DFT results

a rearranged form of bare C54-TiSi2(001), after adsorbing 5.1 Br per nm², 1.57 nm² cell
functional: r2SCAN+rVV10
remark: a rebuilt layer, which a real surface needn't reach; from a provisional projection
bond-averaged Br-Ti ICOHP for added Br atoms with Ti coordination number 1: -4.18 eV
average Br–Ti ICOBI of added Br atoms coordinated to 1 Ti: 0.89